Within DFT (r2SCAN), Mg2Pt3Si (magnesium platinum silicide) (space group R-3m, no. 166) is found to have a mean atomic volume of 16.0 Å³/atom. MgYAuGa intermetallic (space group F-43m, no. 216) was studied in hybrid DFT (HSE06), where its mean atomic volume equals 20.5 Å³/atom. Within DFT-PBEsol, V5Al intermetallic (space group Cmmm, no. 65) (at 20 GPa) is found to have a mean atomic volume of 12.1 Å³/atom. InGa2N2As (space group P3m1, no. 156) (+3.6% biaxial strain in the (10-10) plane) was studied in DFT (r2SCAN), where its mean atomic volume equals 17.0 Å³/atom.